SnPbGe2 in No. 115, (110)-plane biaxial strain: -1.5% by PBEsol -> unit-cell parameter a 4.389 Å, lattice parameter c 6.117 Å, ρ_calc 6.641 g/cm3, average nearest-neighbour interatomic distance 2.663 Å, smallest first-neighbour distance of lead 2.701 Å, distance from Pb to its farthest first-shell neighbor 2.701 Å